Computed values

TaRu₂Rh intermetallic [P4/mmm]
functional: HSE06
DOS within ~0.4 eV of EF: 0.744 states/eV per atom

distrontium cuprate [Immm], aluminum substitutional on copper (AlCu), 1 in 5
functional: N12
remark: doubtful: the average over energy may be far from the value at the Fermi level itself, and can even change the other way
DOS within ~0.4 eV of EF: 0.143 states/eV per atom